Compound; Symmetry; Method; Calculated band gap [eV]
ZrNiGe; Pnma; DFT-HSE06; 0.0
Sr2As2O3Se2; C2/c; DFT-HSE06; 2.9